We ran DFT-r2SCAN on O_i in La15Ni8O32 (Cm) and found that its volume change on inserting one O atom is 6.3 Å3, its total magnetic moment of the cell with one extra O atom relative to the pristine cell is 0.00 μ_B and its magnitude of the volume change on inserting one O atom is 6.26 Å3. We ran DFT-r2SCAN on interstitial O in FeAl6 (Cmcm) and found that its volume change on inserting one O atom is 7.2 Å3 and its total magnetic moment of the cell with one extra O atom relative to the pristine cell is 0.00 μ_B. We ran DFT-r2SCAN on O_i in Ni2GeSi (P2_1/m) and found that its volume change on inserting one O atom is 12.9 Å3 and its total magnetic moment of the cell with one extra O atom relative to the pristine cell is 0.00 μ_B. We ran DFT-r2SCAN on interstitial O in Fe7InN2 (Fm-3m) and found that its volume change on inserting one O atom is 8.2 Å3 and its total magnetic moment of the cell with one extra O atom relative to the pristine cell is 2.05 μ_B. We ran r2SCAN+U on O_i in BaNiO2 (Cmcm) and found that its volume change on inserting one O atom is 8.5 Å3, its total magnetic moment of the cell with one extra O atom relative to the pristine cell is 4 μ_B and its magnitude of the volume change on inserting one O atom is 8.5 Å3. We ran DFT-r2SCAN on O_i in MnFe2Sn3 (Cmmm) and found that its volume change on inserting one O atom is 10.4 Å3 and its total magnetic moment of the cell with one extra O atom relative to the pristine cell is 1.26 μ_B. When O_i in HfTi2C3 (Immm) is calculated with DFT-r2SCAN, the volume change on inserting one O atom is 10.4 Å3 and the total magnetic moment of the cell with one extra O atom relative to the pristine cell is 0.00 μ_B. When O_i in Pr3Th5As8 (R-3m) is calculated with r2SCAN+rVV10 (remark: 4f moments left out), the volume change on inserting one O atom is 5.2 Å3 and the total magnetic moment of the cell with one extra O atom relative to the pristine cell is 0.00 μ_B. When O_i in Cd5Te4Se (P3m1) is calculated with r2SCAN+rVV10, the volume change on inserting one O atom is 12.2 Å3 and the total magnetic moment of the cell with one extra O atom relative to the pristine cell is 0.00 μ_B. When interstitial O in Fe2CoSn3 (Cmmm) is calculated with DFT-r2SCAN, the volume change on inserting one O atom is 2.4 Å3 and the total magnetic moment of the cell with one extra O atom relative to the pristine cell is -0.85 μ_B. We ran DFT-r2SCAN on O_i in Pt2Te (P6_3/mmc) and found that its volume change on inserting one O atom is 11.2 Å3 and its total magnetic moment of the cell with one extra O atom relative to the pristine cell is 0.00 μ_B. When interstitial O in MnCuAs (Pnma) is calculated with DFT-r2SCAN, the volume change on inserting one O atom is 13.6 Å3 and the total magnetic moment of the cell with one extra O atom relative to the pristine cell is 0.04 μ_B. When O_i in IrGe (Pnma) is calculated with DFT-r2SCAN, the volume change on inserting one O atom is 10.6 Å3 and the total magnetic moment of the cell with one extra O atom relative to the pristine cell is 0.00 μ_B.